Simulation summary

Calculations on the reaction Rh(acac)(CO)2* → Rh(acac)(CO)* + CO* on Rh(211) precovered with 1.7 acac per nm² (1.78 nm² cell, acac: acetylacetonate) with rev-vdW-DF2 (remark: this method missed its lab check on clean surfaces' barriers) yield an activation energy (E_a) relative to the adsorbed reactant state of 0.58 eV.
Calculations on the decomposition RuCl* ⟶ Ru* + Cl* over Al/Ru-terminated RuAl(110) with r²SCAN+rVV10//rev-vdW-DF2 (remark: the same calculation in rev-vdW-DF2 missed its lab check; the slab's lower magnetic state isn't used) yield an activation energy (E_a) relative to the adsorbed reactant state of 0.55 eV.
With rev-vdW-DF2, we obtain for the reaction Ni(tmeda)Cl2* → Ni(CH3N(CH3)CH2CHN(CH3)CH3)Cl2* + H* on Al/Ni-terminated NiAl(110) precovered with 3.0 CH3CH(CH2)CH3 per nm² (1.64 nm² cell, tmeda: tetramethylethylenediamine) (remark: this method missed its lab check on clean surfaces' barriers; the layer rearranges into a higher form than its reference, and a lower one may exist) an activation energy (E_a) relative to the adsorbed reactant state of 2.48 eV, a transition-state energy relative to the gas-phase reactant of 1.24 eV and a transition-state destabilisation relative to the clean surface, both energies referenced to the gas (positive = less stable) of 0.69 eV.
With r²SCAN+rVV10//rev-vdW-DF2, we obtain for the reaction Ru(cymene)(tmm)* → Ru(CH2C(CH)CH2)(cymene)* + H* on Ru(0001) precovered with 1.9 tmm per nm² (1.59 nm² cell, cymene: p-cymene, tmm: trimethylenemethane) (remark: the same calculation in rev-vdW-DF2 missed its lab check on clean surfaces' barriers; the barrier may be too low, as DFT didn't follow the whole path) an activation energy (E_a) relative to the adsorbed reactant state of 0.22 eV.
With RPBE//rev-vdW-DF2, we obtain for the reaction Co(iPr-amd)2* → Co(iPr-amd)* + iPr-amd* on Si-terminated CoSi2(111) precovered with 0.7 iPr-amd per nm² (1.49 nm² cell, iPr-amd: N,N'-diisopropylacetamidinate) (remark: a lower path may have been missed; only an estimate, as no saddle converged; may be bound too weakly, as this method favours another spin; the reactant is unbound in this method, so this means little) an activation energy (E_a) relative to the adsorbed reactant state of 1.46 eV.
Calculations on the reaction SiCl4* → SiCl3* + Cl* on Si-terminated PtSi(011) (axes b < a < c) precovered with 5.7 Cl per nm² (cell cross-section 1.58 nm^2) with RPBE//rev-vdW-DF2 (remark: the surface itself rearranges; the barrier may be too high, as the path starts above the reactants' lowest state; the saddle has no imaginary mode on a rigid slab; the layer rearranges into a higher form than its reference, and a lower one may exist; the reactant is unbound in this method, so this means little) yield an activation energy (E_a) relative to the adsorbed reactant state of 3.46 eV.
Calculations on the reaction CH3CH(CH3)OH* → CH3CH(CH2)OH* + H* on Mo(110) precovered with 8.0 Cl per nm² (1.12 nm² cell) with rev-vdW-DF2 (remark: this method missed its lab check on clean surfaces' barriers; the layer rearranges into a higher form than its reference, and a lower one may exist; the barrier may be too high, as the path starts above the reactants' lowest state) yield an activation energy (E_a) relative to the adsorbed reactant state of 1.59 eV.
Calculations on the step HI* → H* + I* on the Al-terminated Al3Ta(110) surface with an I precoverage of 6.5 nm⁻² (cell cross-section 1.4 nm^2) with rev-vdW-DF2 (remark: this method missed its lab check on clean surfaces' barriers; the layer has a lower arrangement that the search missed) yield an activation energy (E_a) relative to the adsorbed reactant state of 0.67 eV and a transition-state energy relative to the gas-phase reactant of 0.40 eV.